{"formula": "surface reaction HCOOH_ads → COOH_ads + H_ads on single-crystal Ir(111)", "xc": "RPBE//rev-vdW-DF2", "transition-state energy relative to the adsorbed reactant [eV]": 0.82, "apparent activation energy relative to the gas-phase reactant [eV]": 0.76}
{"formula": "loss of one Br atom from adsorbed SiBr2N(CH3)2 to the surface, forming SiBrN(CH3)2* and Br*, on Si-terminated TiSi2 (C54) (111)", "xc": "RPBE//rev-vdW-DF2", "transition-state energy relative to the adsorbed reactant [eV]": 0.50}
{"formula": "the reaction Ru(cymene)(chd)* → Ru(cyclo[C(CH(CH3)2)CHCHC(CH2)CHCH])(chd)* + H* on Ru(0001) precovered with 5.0 H per nm²", "case": "1.59 nm² cell, chd: 1,3-cyclohexadiene, cymene: p-cymene", "xc": "rev-vdW-DF2", "remark": "this method missed its lab check on clean surfaces' barriers; the search may have missed a lower arrangement of the layer", "transition-state energy relative to the adsorbed reactant [eV]": 0.34, "coverage-induced shift of the transition-state energy from its clean-surface value, both relative to the gas phase [eV]": 0.11}
{"formula": "H atom transfer from adsorbed CH3NH to the Si-terminated CoSi2(111) surface, leaving CH3N*", "xc": "optB88-vdW//rev-vdW-DF2", "remark": "the same calculation in rev-vdW-DF2 missed its lab check", "transition-state energy relative to the adsorbed reactant [eV]": 1.48}
{"formula": "reaction SiCH3* → CH3* + Si* on Si-terminated MnP-type RhSi(011) (axes b < a < c)", "xc": "r2SCAN+rVV10//rev-vdW-DF2", "remark": "the same calculation in rev-vdW-DF2 missed its lab check", "transition-state energy relative to the adsorbed reactant [eV]": 1.08}
{"formula": "reaction Al(CH3CH(CH2)CH3)2(Cp)* → Al(CH3CH(CH2)CH3)(Cp)* + CH3CH(CH2)CH3* on Al-terminated γ-TiAl(110)", "xc": "RPBE//rev-vdW-DF2", "remark": "the saddle has no imaginary mode on a rigid slab; the reactant is unbound in this method, so this means little", "transition-state energy relative to the adsorbed reactant [eV]": 0.06}
{"formula": "the reaction CF3C(O)CC(CF)O* → CF2C(O)CC(CF)O* + F* on Cu(111)", "xc": "r2SCAN+rVV10//rev-vdW-DF2", "remark": "the same calculation in rev-vdW-DF2 missed its lab check", "transition-state energy relative to the adsorbed reactant [eV]": 0.79}
{"formula": "decomposition of surface-bound CCHCHCC to surface-bound CHCHC and C2 on aluminum-terminated RuAl(100)", "xc": "optB88-vdW//rev-vdW-DF2", "remark": "the same calculation in rev-vdW-DF2 missed its lab check", "transition-state energy relative to the adsorbed reactant [eV]": 0.99}
{"formula": "CH2NCH* → CH2NC* + H* on the Ni/Si-terminated NiSi(010) surface (lattice parameters b < a < c)", "xc": "RPBE//rev-vdW-DF2", "transition-state energy relative to the adsorbed reactant [eV]": 1.24}
{"formula": "H atom transfer from adsorbed CH3CH(CH3)N to the Si-terminated NiSi2(111) surface, leaving CH3C(CH3)N*", "xc": "optB88-vdW//rev-vdW-DF2", "remark": "the same calculation in rev-vdW-DF2 missed its lab check", "transition-state energy relative to the adsorbed reactant [eV]": 0.59}
{"formula": "reaction MoH2(EtCp)2* → MoH(EtCp)2* + H* on Mo(110)", "xc": "optB88-vdW//rev-vdW-DF2", "remark": "the same calculation in rev-vdW-DF2 missed its lab check; it probably has a faster way to split", "transition-state energy relative to the adsorbed reactant [eV]": 0.16, "apparent activation energy relative to the gas-phase reactant [eV]": -4.43}
{"formula": "surface reaction SiH3SiH2_ads → SiH3_ads + SiH2_ads over Ni(111)", "xc": "rev-vdW-DF2", "remark": "this method missed its lab check; the path may rise further; a lower path, on which other bonds change too, may exist; only an estimate, as no saddle converged; further bonds break past the saddle", "transition-state energy relative to the adsorbed reactant [eV]": 0.50}